Simulation summary

Crystal; Space group; System; Method; Remark; Result
intermediate state of parallel-stacked bilayer GaS midway between the AbbA BccB and AbbA CaaC configurations; -; at -2% biaxial strain, sites lettered from the bottom, anions in capitals; optB86b-vdW; not checked against measurements; "sliding energy measured from the AbbA BccB registry 12.15 meV per unit cell; distance from the top atomic plane of the lower layer to the bottom atomic plane of the upper layer 3.258 Å"
BI3(ads) → BI2(ads) + I(ads) on the Mo(110) surface; -; -; optB88-vdW//rev-vdW-DF2; "the same calculation in rev-vdW-DF2 missed its lab check; no saddle, as the path falls straight to the products; a reactant or product has no intact minimum; further bonds break past the saddle"; "E_a along the proposed path (from the adsorbed reactant) 0.01 eV; highest energy on the proposed pathway, relative to the vapour-phase reactant -1.48 eV"
polar orthorhombic (Pca21) HfO2 with Ce on 12.5% of the cation sites; -; clamped to the polar phase's (001) plane at -2% biaxial strain, in its own lowest orientation, one quasi-random Hf28Ce4O64 cell; LDA; not checked against measurements; "short lattice constant of the pseudocubic cell 4.932 Å; intermediate edge length of the pseudocubic cell 5.114 Å; longest pseudocubic axis 5.244 Å"
amorphous In-Ga-Zn oxide (In:Ga:Zn = 4:1:1); -; "O atom (neighbours In at 2.10 Å (which has 6 O), In at 2.13 Å (6 O), In at 2.18 Å (5 O), In at 2.39 Å (4 O); 3.07 Å from the defect) at an O vacancy (charge 0; the missing O was bonded to 4 In; nearest metals In at 1.9 Å, In at 2.2 Å, In at 2.3 Å, In at 2.7 Å and In at 3.9 Å)"; r2SCAN; "such values missed their lab check; a learned potential made the glass"; "¹⁷O quadrupolar coupling constant C_Q 2.98 MHz; electric field gradient asymmetry parameter 0.58"
the reaction AlCl3* → AlCl2* + Cl* on Al/Ni-terminated NiAl(110) precovered with 2.4 dmap per nm²; -; 1.64 nm² cell, dmap: 1-dimethylamino-2-propoxide; harmonic transition-state theory on r2SCAN+rVV10//rev-vdW-DF2; "the same calculation in rev-vdW-DF2 missed its lab check on clean surfaces' barriers; the layer has a lower arrangement that the search missed; the saddle has no imaginary mode on a rigid slab; the layer rearranges into a higher form than its reference, and a lower one may exist; any barrier to entering the layer is left out; may be too fast, as any rise to the separated fragments isn't counted"; common logarithm of the reaction probability per surface collision from the gas phase at 300 °C, layer blocking not included 0.0
wurtzite gallium mononitride; #186; Co dopant on a Ga site, charge +2, no free-carrier scattering, 1e20 defects/cm³, averaged over directions; r2SCAN + T-matrix and Boltzmann transport; "this method missed its lab check on dopants that give free carriers; the change in the bonds probably reaches beyond the atoms calculated"; lattice thermal conductivity κ_L at 300 K in the mass-only approximation for defect scattering 228 W/(m K)
HF-mediated In–N bond scission in the InN model cluster In(NH2)2(NH3)-NHIn(NH2)2(NH3) in water; -; 3 further explicit waters, etchant at 1 mol/L, a path on which the metal first binds the new group; ωB97M-V/SMD//B3LYP-D4; "this method missed its lab check; includes the metal's uptake of water; the metal may hold too few waters; forms with a further bridge, which can be much lower, were left out"; "relative electronic energy of the pre-reactive complex (separated reactants set to zero) -321.0 kJ mol⁻¹; electronic energy ΔE of the first TS (formation of the indium-fluorine bond) with the isolated reactants as zero -302.8 kJ mol⁻¹; electronic energy of the pre-cleavage intermediate bearing a new non-water ligand on the metal, referenced to the free reactants -315.2 kJ mol⁻¹; electronic energy of the indium–nitrogen bond cleavage transition state (TS2) referenced to the infinitely separated reactants -263.7 kJ mol⁻¹; relative electronic energy of the product complex (separated reactants set to zero) -289.0 kJ mol⁻¹"
single Pt adatom on 2 ML pseudomorphic Ag/Pt(111); -; -; PBEsol; "the same calculation in r2SCAN+rVV10 missed its lab check on metal adatoms; the added element's arrangement is assumed"; adatom adsorption energy, E_ads = E(slab+atom) − E(slab) − E(atom) -4.219 eV
a single Ti adatom at an A step (with a square microfacet) of Re(0001); -; -; transition-state theory on r2SCAN+rVV10; "this method missed its lab check on barriers; only a scale, as the barrier is under 3 kT"; "on-terrace surface-diffusion hopping rate per path at 250 °C 2.4e+11 s⁻¹; on-terrace surface-diffusion hopping rate per path at 400 °C 3.9e+11 s⁻¹"
Ru; P63/mmc; Al-B pair (Al on Ru's site and interstitial B), 96-site supercell; r2SCAN; "not checked against measurements; the interaction reaches far, so further shells and periodic images may matter"; E_bind for the most energetically favourable geometry found (positive if bound) 0.137 eV
P substituting for Cu at the Σ5 (210)[001] symmetric tilt grain boundary in fcc Cu; -; one P atom per 0.14 nm² of boundary, pulled along its normal at 0 K with the lateral lattice held, 30-site bicrystal 3.6 Å across at its narrowest with boundaries 12 Å apart, strain counted from the clean bicrystal's length, tension positive; r2SCAN; not fully relaxed; normal traction at 21% strain 9.6 GPa
elementary step CHOH* → COH* + H* on the Si-terminated (210) surface of HfSi (cell with b < c < a); -; -; harmonic transition-state theory on RPBE//rev-vdW-DF2; -; "log10 of the forward rate coefficient in s⁻¹ at 200 °C 1.7; log10 of the forward rate coefficient in s⁻¹ at 300 °C 3.7; log10 of the forward rate coefficient in s⁻¹ at 400 °C 5.1; log10 of the site-normalized backward rate constant in s⁻¹ at unit coverages, 300 °C 7.3"
aqueous wet-etch step in which two HF together break the Mo-O bond of the MoO3 model MoO2(OH)-OMoO2OH; -; 3 further explicit waters, etchant at 1 mol/L, its parts already together, a path on which the metal first binds the new group; ωB97M-V/SMD//B3LYP-D4; "this method missed its lab check; includes the metal's uptake of water; the metal may hold too few waters; forms with a further bridge, which can be much lower, were left out"; Gibbs free energy of the product complex relative to the separated reactants at 25 °C -19.0 kJ mol⁻¹
vacancy of Mo beside O on Te's site in free-standing monolayer 2H-MoTe2; -; -; rev-vdW-DF2; such values missed their lab check; "ε(+1/0) − E_v -0.04 eV; E_c − ε(+1/0) 1.14 eV; ε(+1/0) vs. vacuum -5.12 eV; ε(0/-1) − E_v 0.72 eV; E_c − ε(0/-1) 0.39 eV; ε(0/-1) vs. vacuum -4.36 eV"
dinickel silicide; #62; Os dopant on a Si site; r2SCAN; not checked against measurements; solution energy of Os relative to bulk Os and bulk Si 3.56 eV
F on O's site in amorphous In-Ga oxide (In:Ga = 1:2); -; at an O site originally bonded to Ga at 1.79 Å, Ga at 1.83 Å; HISS; "a learned potential made the glass; not checked against measurements; one site in one model; a lower form exists"; Fermi level, counted upwards from the conduction band minimum, at which the ion takes two electrons and parts into a neutral O vacancy and a distant ion (charge +1) -0.46 eV